Formula, Space group, Case, Theory, Remark, Result
orthorhombic hafnium(IV) oxide, Pca21, "nearest-neighbor F_O–Y_Hf pair, charge -1, spin 1/2, on the O site with 3 Hf at a mean 2.10 Å, about C1 symmetry, nucleus: F with 2 Hf at 2.16 to 2.20 Å and 1 Y at 2.36 Å, part of the defect, 2.16 Å from the atom with the most spin", HSE06 hybrid DFT, this charge is never the stable one; the electron may be partly the host's own, Voronoi spin population of the atom 0.008 electrons
m-zirconium(IV) oxide, -, "nearest-neighbor C_O–Si_Zr pair, charge -1, spin 1/2, on the O site with 4 Zr at a mean 2.21 Å, about C1 symmetry, nucleus: C with 1 Si at 1.86 Å and 3 Zr at 2.35 to 2.57 Å, part of the defect and with the most spin", r2SCAN on HSE06 geometries, this charge is never the stable one, Voronoi spin population of the atom 0.714 electrons
c-elemental silicon, -, "nearest-neighbor Te_Si–V_Si pair, charge 0, spin 1, about C3v symmetry, nucleus: Si with 4 Si at 2.36 to 2.37 Å, 3.97 Å from the atom with the most spin, mean of 6 alike", HSE06 hybrid DFT, the ground state is unsure, Voronoi spin population of the atom 0.032 electrons; s-projected spin magnetization within the atom's PAW sphere 0.003 electrons; p-projected spin magnetization within the atom's PAW sphere 0.012 electrons; d-projected spin magnetization within the atom's PAW sphere 0.001 electrons
wurtzite gallium mononitride, -, "point defect Ru_Ga, charge -1, spin 2, about Cs symmetry, nucleus: Ru with 4 N at 2.13 to 2.16 Å, part of the defect and with the most spin", r2SCAN on HSE06 geometries, the ground state is unsure, Voronoi spin population of the atom 2.950 electrons
3C-SiC, F-43m, "B on Si's site next to a vacancy of Si, 3C polytype, charge -1, spin 1, about Cs symmetry, nucleus: Si with 4 C at 1.84 to 1.90 Å, 3.73 Å from the atom with the most spin, mean of 2 alike", DD-PBE0 on HSE06 geometries, the ground state is unsure; may be spin-contaminated, Voronoi spin population of the atom 0.011 electrons
alpha-aluminum(III) oxide, -, "point defect Mo_i, charge +2, spin 1, about S6 symmetry, nucleus: Mo with 6 O at 2.07 Å and 2 Al at 2.30 Å, part of the defect and with the most spin", r2SCAN on HSE06 geometries, -, Voronoi spin population of the atom 1.530 electrons
zinc-blende Si0.5Ge0.5, -, "point defect Mn_i, an ordered alloy, charge 0, spin 3/2, about C3v symmetry, nucleus: Ge with 4 Si at 2.38 to 2.40 Å, 4.9 Å from the atom with the most spin", PBEsol on HSE06 geometries, the ground state is unsure, Voronoi spin population of the atom 0.024 electrons
HfSiO4, I41/amd, "B on Si's site next to F on O's site, charge +1, spin 1/2, about Cs symmetry, nucleus: Hf with 8 O at 2.04 to 2.38 Å, 2.38 Å from the atom with the most spin", PBEsol on HSE06 geometries, -, Voronoi spin population of the atom -0.005 electrons
HfZrO4, Pc, "N on O's site next to Sr on Hf's site, polar orthorhombic phase, Hf and Zr in alternate (001) planes, charge +2, spin 1/2, on the O site with 2 Hf and 1 Zr at a mean 2.11 Å, about C1 symmetry, nucleus: Hf with 7 O at 2.01 to 2.35 Å and 1 N at 2.65 Å, 2.65 Å from the atom with the most spin", DD-PBE0 on HSE06 geometries, -, Voronoi spin population of the atom 0.001 electrons
cubic diamond (carbon), -, "point defect Ni_C, charge -2, spin 1, about C3v symmetry, nucleus: Ni with 4 C at 1.77 to 1.78 Å, part of the defect and with the most spin", DD-PBE0 on HSE06 geometries, -, Voronoi spin population of the atom 1.122 electrons
hexagonal lanthanum sesquioxide, P-3m1, "nearest-neighbor N_O–Y_La pair, charge 0, spin 1/2, on the O site with 6 La at a mean 2.73 Å, about Cs symmetry, nucleus: La with 6 O at 2.35 to 2.73 Å and 1 N at 2.87 Å, 2.87 Å from the atom with the most spin", r2SCAN on HSE06 geometries, -, Voronoi spin population of the atom -0.002 electrons
zircon (ZrSiO4), -, "nearest-neighbor F_O–N_O pair, charge +1, spin 1/2, about Cs symmetry, nucleus: Si with 3 O at 1.62 to 1.63 Å and 1 N at 1.74 Å, 1.74 Å from the atom with the most spin", HSE06 hybrid DFT, -, Voronoi spin population of the atom 0.014 electrons; s-projected spin magnetization within the atom's PAW sphere -0.004 electrons; p-projected spin magnetization within the atom's PAW sphere -0.005 electrons; d-projected spin magnetization within the atom's PAW sphere 0.008 electrons
diamond-cubic germanium, Fd-3m, "nearest-neighbor N_Ge–Si_Ge pair, at the measured lattice, charge 0, spin 1/2, about Cs symmetry, nucleus: Ge with 3 Ge at 2.44 to 2.45 Å, with the most spin", r2SCAN on HSE06 geometries, -, Voronoi spin population of the atom 0.456 electrons
β-trisilicon tetranitride, -, "nearest-neighbor Al_Si–Hf_Si pair, charge 0, spin 1/2, about Cs symmetry, nucleus: Hf with 5 N at 1.97 to 2.78 Å, part of the defect, 2.02 Å from the atom with the most spin", PBEsol on HSE06 geometries, -, Voronoi spin population of the atom -0.003 electrons
zinc-blende GaP, F-43m, "Au on Ga's site, charge -1, spin 1/2, about Cs symmetry, nucleus: Ga with 4 P at 2.35 to 2.38 Å, 5.87 Å from the atom with the most spin, mean of 2 alike", r2SCAN on HSE06 geometries, -, Voronoi spin population of the atom 0.018 electrons
rutile germanium(IV) oxide, -, "point defect Fe_Ge, charge +1, spin 3/2, about D2h symmetry, nucleus: Ge with 6 O at 1.87 to 1.97 Å, 3.47 Å from the atom with the most spin, mean of 4 alike", PBEsol on HSE06 geometries, not a gapped ground state in this method, Voronoi spin population of the atom 0.000 electrons